Computed values

formula  space group  case  functional  nearest-neighbor Gd-S distance (charge state +1) [Å]  gadolinium displacement from the lattice site in the +1 charge state [Å]
Ge4SeS3  P-1  Gd on Ge's site, an ordered alloy, on the 2i site with 3 S neighbours at a mean 2.44 Å  r2SCAN+rVV10  2.77  0.51